DFT results

## ordered VSe$_{0.25}$S$_{1.75}$ (P3m1)
r2SCAN+D3(BJ) results
remark: doubtful: it includes the strain energy of another functional's geometry
enthalpy of formation: -1.05 eV atom⁻¹

## Al6 Ir1 Ni3 Pt2 (P4mm), neutral platinum-site vacancy (V$_{\mathrm{Pt}}$) (next to 8 Al, 1 Ni and 5 Pt), 48-atom cell, from the pure elements
GGA-PBEsol results
energy of formation: 1.42 eV

## K3NaMo2O8 (P-3m1), neutral F interstitial, 42-atom cell
r²SCAN results
net spin magnetization integrated over the cell: 1 μ_B
maximum site-projected spin moment: 0.432 μ_B

## C5 Ta3 V2 (C2/m), (100) surface, 13.3 Å film
r2SCAN+SOC results
remark: doubtful: it includes the strain energy of another functional's geometry
surface energy σ: 3.32 J m⁻²

## La3In2Ga (P-3m1), (10-10) surface, 9.4 Å film
r²SCAN results
surface energy σ: 0.89 J m⁻²

## MnAuAg (I4mm), (100) surface, 5.0 Å film
GGA-PBEsol results
net magnetic moment μ: 1.44 μ_B/atom

## moissanite-6H (silicon carbide), copper replacing silicon (Cu$_{\mathrm{Si}}$) (site 1 of 3), 1 in 24
GGA-PBEsol results
maximum site-projected spin moment: 0.190 μ_B

## Na2 Pt1 Se2 (Cmc2$_{1}$), lead replacing sodium (Pb$_{\mathrm{Na}}$) (8-fold site), 1 in 12
r2SCAN+rVV10 results
calculated largest energy gap near the Fermi level: 1.150 eV
calculated energy gap between occupied and unoccupied states: 0.000 eV